formula	method	remark	ΔE_seg (reference: same defect in bulk CuAl2, negative = segregation favored) [eV]
diffusion of the pair of substitutional W and a vacancy on Cu sites along the (211) twin boundary in θ-CuAl2	RPBE	not checked against measurements; the defect's lowest form includes an antisite, and might come apart	-1.08